DFT results

AgHf2Mo (space group Fm-3m, no. 225); DFT-PBEsol; volume: 18.2 Å³/atom
Sc5FeTe6 (space group P-31m); PET-OMat-S (machine-learned potential) (remark: without LO-TO splitting); highest zone-center phonon: 234 cm-1